DFT (PBEsol) gives LaSb2 (Cmcm) (+0.5% biaxial strain in the (001) plane) a V/N of 29 Å^3/atom.

vdW-DF gives InAl2Sb3 (Cm) (Cm order with 50% unlike pairs) (remark: doubtful: it includes the strain energy of another functional's geometry) an E_f of -0.2 eV atom⁻¹.

BLYP gives hcp Pd (P63/mmc) a lowest ω_opt(Γ) (< 0 if imaginary) of 50.84 1/cm.

MACE-MPA-0 (machine-learned potential) gives Mn2Fe3Ni5 (P2/m) (-3% biaxial strain in the (001) plane) a V/N of 11 Å^3/atom.